First-principles data

At the r2SCAN+rVV10 with HSE06 band edges level, the Pna2₁ LiB₃O₅(100)/R3̄m RbLaS₂(101̄4) heterojunction shows a valence band offset (film relative to the substrate) of -2.89 eV and a conduction band offset (film relative to the substrate) of 2.10 eV. At the r2SCAN+rVV10 with HSE06 band edges level, P-4m2 InGaAs2(100) [zincblende (110)] on F-43m ScNiSb(110) shows a valence band offset (film relative to the substrate) of -0.78 eV and a conduction band offset (film relative to the substrate) of -0.58 eV. According to r2SCAN+rVV10 with HSE06 band edges, the P4₁2₁2 SiO₂(100)/Fm3̄m SnF₃(110) heterojunction has a valence band offset (film relative to the substrate) of -1.63 eV and a conduction band offset (film relative to the substrate) of 1.95 eV. According to r2SCAN+rVV10 with HSE06 band edges, the Fd3̄m ZnGa₂O₄(110)/F4̄3m GaSb(110) heterojunction has a valence band offset (film relative to the substrate) of -3.79 eV and a conduction band offset (film relative to the substrate) of 0.01 eV.